Calculated properties

* B1 rubidium bromide, (110) surface plane, 14.9 Å thick: r2SCAN γ$_{surf}$ 0.23 J m-2
* beta-silicon nitride, (0001) surface plane, 5.8 Å thick: revPBE+D3 γ$_{surf}$ 2.97 J m-2 [measured: Si3N4 (phase not stated): mean surface energy = 1.8 J/m² (clean powder)]
* monoclinic scandium lutetium oxide (ScLuO$_3$) (space group C2/m), (001) surface plane, 17.6 Å thick: PW91 (remark: doubtful: it includes the strain energy of another functional's geometry) γ$_{surf}$ 0.93 J m-2
* PtNiSi (space group I-4m2), (100) surface, 9.7 Å film: PBEsol γ$_{surf}$ 1.72 J m-2
* L12 LuPd$_3$, (111) surface plane, 4.6 Å thick: PBEsol γ$_{surf}$ 1.67 J m-2
* rhombohedral Cd-Al compound CdAl$_4$ (space group R$\bar{3}$m), (10$\bar{1}$1) surface plane, 5.0 Å thick: SevenNet-0 (machine-learned potential) γ$_{surf}$ 0.58 J m-2
* Ag3O4 (space group P21/c), (010) surface, 13.8 Å film: CHGNet 0.3.0 (machine-learned potential) γ$_{surf}$ 0.59 J m-2
* CoTi (space group Pm-3m), (110) surface, 12.5 Å film: PBE (remark: doubtful: it includes the strain energy of another functional's geometry) γ$_{surf}$ 1.66 J m-2